Simulation summary

Compound, System, Functional, Vertical rise Δz of Se at 14.93 fs [Å], Vertical rise Δz of Se at 32.44 fs [Å], Vertical rise Δz of Se at 52.03 fs [Å], Vertical rise Δz of Se at 86.06 fs [Å], Vertical rise Δz of Se at 128.06 fs [Å], Vertical rise Δz of Se at 176.06 fs [Å]
monolayer of WSe2, "recoil ejection of Se from the surface, kick along the outward normal to the Se atom, which has 3 Se-W bonds to the surface and is outermost, 1.51 nm² cell at 0 K, one trajectory after a recoil of 6.259 eV", r²SCAN molecular dynamics, 0.56, 1.08, 1.52, 2.02, 2.51, 3.00